According to RPBE on rescaled r2SCAN geometries, O at a vacancy trap on the B sublattice of NbB2 (niobium diboride) in P6/mmm (O next to 1 B, including the vacancy's formation, O taken from O2 gas, removed B referred to the pure element) (remark: not checked against measurements; the real crystal is probably full of vacancies, unlike this ideal one) has a heat of solution without zero-point correction of 1.31 eV and an energy of dissolution (r2SCAN ZPVE included) of 1.35 eV.
According to r2SCAN ΔSCF on r2SCAN+rVV10 geometries, an O atom (bonded to C; O-C 1.14 Å; one of 2 alike) of intact adsorbed Co2(CO)8 on bare (111)-oriented copper surface (coverage 1.14 per nm²) (remark: not checked against measurements; at best metastable, as a reacted form is lower) has an initial-state part of the O 1s shift (relative to O bonded to C in gaseous Co2(CO)8, a mean over 6 such atoms, after adding the adsorbate-free surface's work function) of 0.02 eV.
According to HSE06 (relaxed in HSE06), the Cl-for-O substitution in amorphous Ga-Zn oxide with 5 Ga to every 1 Zn (at an O site originally bonded to Ga at 1.79 Å, Ga at 1.88 Å, Ga at 1.91 Å, Fermi level at the conduction band minimum, against ½Cl2 and ½O2) (remark: a learned potential made the glass; not checked against measurements; one site in one model) has an E_form, charge state +1 of 3.49 eV.
At the r²SCAN level, Ti_Al-Zn_Al in wurtzite aluminum nitride (in its lowest form at each charge) (remark: not checked against measurements) shows a lowest principal value of the defect elastic dipole, q = -1, Fermi energy at the valence-band maximum (expansion positive) of 1.2 eV, a median eigenvalue of Pij for q = -1 and EF = Ev (positive = lattice expansion) of 16.4 eV and a highest elastic dipole principal value for the defect with charge -1, Fermi level at the top of the valence band (expansion positive) of 17.2 eV.
At the r2SCAN+rVV10 level, a cluster of 4 In atoms on bare CoSi2(111) ending in Si-Co-Si (lowest heaped or upright form) shows a closest In···In contact within the cluster of 2.83 Å, a shortest bond length to surface Si of 2.60 Å, a cluster net charge from Bader analysis of 1.34 e, a net Hirshfeld spin moment of the cluster of 0.0 Bohr magnetons and an adhesion energy from a single-point free-cluster reference at the supported geometry (positive if bound) of 8.60 eV.
At the LC-ωPBE-D3(BJ)/SMD//B3LYP-D4 level, F⁻ attack on a Zr(OH)F2-OZr(OH)3 cluster representing ZrO2 with Zr–O bond rupture in aqueous medium (3 further explicit waters, etchant at 1 mol/L, a path on which the metal first binds the new group) (remark: this method missed its lab check; includes the metal's uptake of water; the metal may hold too few waters; forms with a further bridge, which can be much lower, were left out) shows a G(reactant complex) − G(separated reactants) at 25 °C of -59.0 kJ/mol, a ΔG‡(TS1) vs. separated reactants (Zr–F formation + H transfer, 25 °C) of -42.4 kJ/mol, a G(first intermediate) − G(separated reactants) at 25 °C (intermediate with the bond intact and a new non-water group on the metal) of -109.1 kJ/mol, a Gibbs free energy change from the isolated reactants to the second transition state (hydrogen transfer) at 25 °C of -70.1 kJ/mol, a Gibbs free energy change at 25 °C from the separated reactants to the second intermediate, with the bond intact and a new non-water ligand on the metal center of -128.3 kJ/mol and a Gibbs free energy of TS3 (Zr-O bond cleavage) relative to the separated reactants at 25 °C of -61.8 kJ/mol.
According to r²SCAN, solute Cr atoms in W (tungsten) in Pm-3n (remark: this method missed its lab check on differences between solutes) has an activation energy for vacancy-mediated diffusion at equilibrium, referenced to the most stable site of 6.62 eV.
According to HSE06 ΔSCF on r2SCAN+rVV10 geometries, a C atom (in C3H9Si; bonded to 3 H and Si; C-Si 1.86 Å; one of 2 alike) of reacted SiMe3Cl (split into C3H9Si (on O) and Cl (on Ti)) on bare rutile TiO2(110) (coverage 0.87 per nm²) (remark: its lab check passed, but had no case like this; other products may be lower) has a C 1s core-level binding energy (CLBE, from the surface's pre-adsorption vacuum level, aligned to one measured peak) of 289.18 eV.
At the DD-PBE0 on HSE06 geometries level, the point defect Be_In in bixbyite indium(III) oxide (charge 0, spin 1/2, on the In site with 6 O at a mean 2.19 Å, about C1 symmetry, nucleus: In with 6 O at 2.14 to 2.28 Å, 2.25 Å from the atom with the most spin) (remark: a lower, rearranged state exists) shows an indium-115 quadrupole coupling constant eQV_zz/h of 176 MHz and a spin-up minus spin-down electron count in the atom's Voronoi cell of -0.005 electrons.
According to r2SCAN on r2SCAN+rVV10 geometries, one triplet O2 molecule in amorphous-phase HfO2 (at one cell's bottleneck, in a ring of 4 Hf and 4 O atoms, centred 1.64 Å from the nearest atom of the undisturbed glass, closest contact O to O 2.11 Å) (remark: not checked against measurements; a learned potential made the glass; bonds of the glass change; the search can miss sites where the gas takes an electron or reacts; for the intact gas, which may also react with the glass; the gas is partly an ion, which semilocal DFT favours; some of the gas's spin passes to the glass; a lower path may be missing) has a permeation barrier (highest point on the lowest-barrier path through the glass, relative to the free gas) of 3.34 eV and a migration energy Em (deepest site to the peak of the lowest-barrier path across the glass) of 2.10 eV.
According to r²SCAN, WSi2 (C11b), (114)[1-10] symmetric tilt GB, Mg on Si site (most stable site, one solute atom per 0.82 nm²) has a nearest Si neighbor distance of the Mg solute of 2.47 Å, a nearest W neighbor distance of the Mg solute of 2.68 Å, an atoms-in-molecules (AIM) charge of the Mg solute atom of 1.59 e and a Voronoi cell volume of the Mg solute of 16.4 Å3.
According to RPBE//rev-vdW-DF2, atomic B adsorbed on Mo(321) precovered with 16.2 B per nm² (1.11 nm² cell) (remark: the same calculation in rev-vdW-DF2 missed its lab check on clean surfaces; the search may have missed a lower arrangement of the layer) has an energy of formation from BH3(g) and H2(g) of -0.89 eV and an adsorption energy penalty vs. the clean surface (positive = weaker binding) of 0.22 eV.